Formula  Symmetry  Case  Theory  Remark  Result
Cu2FeAl  Fm-3m  -  PET-OMat-S (machine-learned potential)  not the ground state  formation energy per atom -0.04 eV/atom
Ba2TiRuO6  P4/mmm  P4/mmm order with 67% unlike pairs  PBEsol  -  density of states within about 0.4 eV of the Fermi energy 0.387 states/eV per atom